Calculated properties

DFT-PBEsol predicts that germanium carbide (GeC) (R3m) (on the lattice of SiC) (remark: without LO-TO splitting) has a highest phonon wavenumber at q = 0 (without LO–TO splitting) of 906 cm-1.

MACE-MPA-0 (machine-learned potential) predicts that ScZr2In3 (Cmmm) (remark: without LO-TO splitting) has a highest phonon wavenumber at q = 0 (without LO–TO splitting) of 192 cm-1.

DFT-PBEsol gives MgHg2ZnTe4 (I-4) (remark: without LO-TO splitting) a highest phonon wavenumber at q = 0 (without LO–TO splitting) of 255 cm-1.

PET-MAD-S 1.6 (machine-learned potential) gives Na2AgAsS4 (I-4) (remark: without LO-TO splitting) a highest phonon wavenumber at q = 0 (without LO–TO splitting) of 393 cm-1.

DFT-PBEsol gives Co4InSn2Sb (I4/mmm) (remark: without LO-TO splitting) a highest phonon wavenumber at q = 0 (without LO–TO splitting) of 238 cm-1.

SevenNet-l3i5 (machine-learned potential) gives YTi2As3 (I4/mmm) (remark: without LO-TO splitting) a highest phonon wavenumber at q = 0 (without LO–TO splitting) of 249 cm-1.

DFT-PBEsol predicts that Sr2PtCoSi2 (P-4m2) (remark: without LO-TO splitting) has a highest phonon wavenumber at q = 0 (without LO–TO splitting) of 380 cm-1.

MACE-MPA-0 (machine-learned potential) predicts that Ba2ScBiSn2O9 (Cmmm) (remark: without LO-TO splitting) has a highest phonon wavenumber at q = 0 (without LO–TO splitting) of 707 cm-1.

DFT-PBEsol gives Pd2NiIn (P4/mmm) (remark: without LO-TO splitting) a highest phonon wavenumber at q = 0 (without LO–TO splitting) of 218 cm-1.

DFT-r2SCAN predicts that neptunium monophosphide (NpP) (P6_3/mmc) (remark: doubtful: it relaxed to a cell whose proportions differ from the given one's by over 8%; without LO-TO splitting) has a highest phonon wavenumber at q = 0 (without LO–TO splitting) of 257 cm-1.

PET-OMAD-S (machine-learned potential) predicts that Sc4Tl4Te7Se (R3m) (remark: without LO-TO splitting) has a highest phonon wavenumber at q = 0 (without LO–TO splitting) of 240 cm-1.

MACE-MPA-0 (machine-learned potential) predicts that Hf4InC3 (P6_3/mmc) (remark: without LO-TO splitting) has a highest phonon wavenumber at q = 0 (without LO–TO splitting) of 629 cm-1.

PET-OMat-S (machine-learned potential) gives CrTa2Se4 (C2/m) (remark: without LO-TO splitting) a highest phonon wavenumber at q = 0 (without LO–TO splitting) of 255 cm-1.

SevenNet-0+D3(BJ) (machine-learned potential) predicts that As4SO7 (P-1) (remark: without LO-TO splitting) has a highest phonon wavenumber at q = 0 (without LO–TO splitting) of 900 cm-1.

DFT-PBEsol gives yttrium monoselenide (YSe) (Fm-3m) (on the lattice of YPo) (remark: without LO-TO splitting) a highest phonon wavenumber at q = 0 (without LO–TO splitting) of 103 cm-1.

PET-OMAD-S (machine-learned potential) gives CuAg2VS3Se (Cm) (remark: without LO-TO splitting) a highest phonon wavenumber at q = 0 (without LO–TO splitting) of 407 cm-1.

MACE-MPA-0 (machine-learned potential) gives TiCo (Pm-3m) (remark: not the ground state; without LO-TO splitting) a highest phonon wavenumber at q = 0 (without LO–TO splitting) of 158 cm-1.

DFT-HSE06 predicts that Ta2CrCo (P4/mmm) (remark: without LO-TO splitting) has a highest phonon wavenumber at q = 0 (without LO–TO splitting) of 318 cm-1.

DFT-PBEsol predicts that KPuCO5 (P63/mmc) (remark: without LO-TO splitting) has a highest phonon wavenumber at q = 0 (without LO–TO splitting) of 1472 cm-1.

PET-OMat-S (machine-learned potential) predicts that LaMn12 (I4/mmm) (remark: without LO-TO splitting) has a highest phonon wavenumber at q = 0 (without LO–TO splitting) of 285 cm-1.

DFT-PBEsol gives InGa2Al3N6 (P3m1) (-0.75% biaxial strain in the (0001) plane) (remark: without LO-TO splitting) a highest phonon wavenumber at q = 0 (without LO–TO splitting) of 832 cm-1.

SevenNet-0 (machine-learned potential) gives Nb6GaPt (Pm-3) (remark: without LO-TO splitting) a highest phonon wavenumber at q = 0 (without LO–TO splitting) of 185 cm-1.

DFT-HSE06 predicts that Rb3NiH6 (Fm-3m) (remark: without LO-TO splitting) has a highest phonon wavenumber at q = 0 (without LO–TO splitting) of 1604 cm-1.

CHGNet 0.3.0 (machine-learned potential) gives Mg2Cu (Fm-3m) (remark: without LO-TO splitting) a highest phonon wavenumber at q = 0 (without LO–TO splitting) of 194 cm-1.

MACE-MPA-0 (machine-learned potential) predicts that Sc6Cu2Ga3Sn (I4mm) (remark: without LO-TO splitting) has a highest phonon wavenumber at q = 0 (without LO–TO splitting) of 221 cm-1.

PET-MAD-S 1.6 (machine-learned potential) predicts that Cs2MgGeS4 (I-42m) (remark: without LO-TO splitting) has a highest phonon wavenumber at q = 0 (without LO–TO splitting) of 378 cm-1.

DFT-PBEsol predicts that spinel magnesium scandium sulfide (+3% uniaxial strain along [001], other dimensions held) (remark: without LO-TO splitting) has a highest phonon wavenumber at q = 0 (without LO–TO splitting) of 346 cm-1.

EAM (force field) predicts that WPt7 (Fm-3m) (remark: without LO-TO splitting) has a highest phonon wavenumber at q = 0 (without LO–TO splitting) of 169 cm-1.

MACE-MPA-0 (machine-learned potential) gives Co2PtPd8 (C2/m) (remark: without LO-TO splitting) a highest phonon wavenumber at q = 0 (without LO–TO splitting) of 198 cm-1.

PET-OMat-S (machine-learned potential) predicts that Hf3Nb3Pt2 (Pmm2) (remark: without LO-TO splitting) has a highest phonon wavenumber at q = 0 (without LO–TO splitting) of 270 cm-1.

PET-OMat-S (machine-learned potential) predicts that Cd2Hg2SSe2Te (Amm2) (remark: without LO-TO splitting) has a highest phonon wavenumber at q = 0 (without LO–TO splitting) of 236 cm-1.

MACE-MPA-0 (machine-learned potential) gives SnGeBi4Se8 (R3m) (remark: without LO-TO splitting) a highest phonon wavenumber at q = 0 (without LO–TO splitting) of 157 cm-1.